First-principles data

A neutral O vacancy (site 4 of 4) in SnGe3O8 in P2/m (48-atom cell, from the pure elements) was studied in r2SCAN, where its formation enthalpy equals 5.15 eV.

Within r2SCAN, the (110) surface of Hf3Mn2Ag in P4/mmm (6.6 Å film) is found to have an electronic density of states near the Fermi level (within about 0.2 eV) of 0.679 states/eV per atom, a degree of spin polarisation around EF of -31.97 % and a max. atomic spin moment ms of 2.920 μB.

Mg2Pd4In3 in P-3m1, #164 was studied in SevenNet-0 (machine-learned potential), where its lowest q = 0 optical phonon frequency ν_opt (minus sign if imaginary) equals 32.78 1/cm.

A neutral silicon vacancy defect in YIrSi in Pnma, #62 (calculated in a cell of 24 atoms) was studied in r2SCAN, where its electronic density of states near the Fermi level (within about 0.4 eV) equals 0.454 states/eV per atom.

A (0001)-oriented surface of MgGa2 in P63/mmc, #194 (10.2 Å thin film) was studied in r2SCAN, where its surface energy σ equals 1.40 J m-2.

Within PBEsol, a (11-20)-oriented surface of LiHoSe2 in R-3m, #166 (4.0 Å thin film) is found to have a mean distance to the closest neighbouring atom of 2.547 Å, a slab thickness between the outermost nuclei of 2.279 Å and a minimum nearest-neighbour distance of 2.506 Å.

TiSi4C5 in I-4, #82 was studied in HSE06, where its calculated largest spacing between adjacent energy levels near the Fermi level equals 2.707 eV and its calculated E_gap (HOMO-LUMO) equals 2.707 eV.

Within GW (G₀W₀@r2SCAN), AgCd2GaTe4 in I-42m, #121 is found to have a calculated largest spacing between adjacent energy levels near the Fermi level of 1.204 eV and a calculated E_gap (HOMO-LUMO) of 1.204 eV.

Li3BaTa4O12 in Im-3 was studied in TM, where its electronic density of states near the Fermi level (within about 0.4 eV) equals 0.139 states/eV per atom.

Within MS-B86bl, Lu substituting for Sc (site 3 of 3) in Y2Sc3In2N7 in R3m (1 in 9) (remark: doubtful: it includes the strain energy of another functional's geometry) is found to have a substitution energy of 0.21 eV.

A (110)-oriented surface of TiAu2Al in Fm-3m, #225 (11.3 Å thin film) was studied in PBEsol, where its calculated band-gap energy equals 0.00 eV.

Within r2SCAN, the (100) surface of Ra2PdO3 in Immm (7.9 Å film) is found to have an electronic density of states near the Fermi level (within about 0.2 eV) of 0.192 states/eV per atom.